DFT results

compound & case & functional & shortest nonbonded distance from C of the adsorbed species to Hf of the substrate surface [angstrom] & maximum change in C–C bond length upon adsorption [angstrom] & largest change in C-H bond length on adsorption [angstrom] \\
\hline
C$_2$H$_4$ on m-HfO$_2$($\bar{1}$11) bearing 2.3 singly coordinated OH, 2.3 bridging OH and 2.3 molecular H$_2$O per nm² & coverage 0.76 per nm², intact & r2SCAN+rVV10 & 3.21 & 0.005 & 0.002 \\